PET-MAD predicts that ZrTaC2 (10-14) (R-3m, #166) has a ΔE_ads of undissociated H2O (relaxed and computed with an ML potential) of -0.76 eV.
PET-MAD predicts that Ba3Nb4O12 (100) (Im-3m, #229) has a ΔE_ads of undissociated H2O (relaxed and computed with an ML potential) of -0.88 eV.